## HfFeCoGa (space group F-43m, no. 216), Ir dopant on a Co site (IrCo), 1-in-8 replacement
DFT (PBEsol) results
density of states N(E) averaged over approximately E_F ± 0.4 eV: 0.459 states/eV per atom

## TaMo (space group P4/nmm, no. 129), neutral missing Mo atom (VMo) (14-fold site), 32-atom simulation cell, Ta-rich chemical potentials
r²SCAN+rVV10 results
remark: doubtful: it includes the strain energy of another functional's geometry
E_form: 3.94 eV

## Be2Zn3SSe4 (space group Cm, no. 8)
r2SCAN meta-GGA results
volume: 19.7 Å^3/atom

## Hg2Mo2O7 (space group P2/c, no. 13), W dopant on a Mo site (WMo), 1-in-8 replacement
HSE06 hybrid DFT results
theoretical max. energy gap near E_F: 3.127 eV
theoretical HOMO-LUMO energy gap ΔE_HL: 3.127 eV

## Hf2GeSiO8 (space group C2, no. 5), neutral missing O atom (VO) (next to 1 Si), relative to the pure elements, supercell of 24 atoms
MACE-MPA-0 (machine-learned potential) results
E_form: 5.87 eV

## La2WO6 (space group P21/c, no. 14)
AM05 results
remark: doubtful: it includes the strain energy of another functional's geometry
E_f: -3.10 eV per atom
measured: La2WO6 (phase not stated): formation enthalpy -2807 kJ/mol

## AgCo3IrAl3 (space group P4mm, no. 99)
EV93 results
total magnetic moment per atom: 0.62 μB/atom

## Sr2CaIn2As4 (space group C2/m), (010) surface, 8.5 Å film
HISS results
theoretical smallest direct gap: 0.359 eV